First-principles data

Ti₃FeAl₄ [No. 123], on the lattice of Mn3FeAl4 by PBEsol → DOS near EF (about ±0.2 eV) 0.838 states/eV per atom